According to LAK on r2SCAN geometries, an O atom (bonded to 1 In, 1 Ga and 1 Zn; 3.51 Å from the defect) at interstitial H (charge -1; as a hydroxyl; nearest metals Ga at 2.6 Å, Ga at 2.6 Å, Zn at 3.1 Å, Zn at 3.1 Å and Zn at 3.2 Å) in a-InGaZnO4 model prepared by cooling at 3 K/ps (remark: such values missed their lab check; a learned potential made the glass; metals trap two of the electrons, and in HSE06 such forms are almost never as stable as charge +1; includes a lasting rearrangement of the glass) has a ¹⁷O quadrupole coupling C_Q (eQV_zz/h) of -2.18 MHz.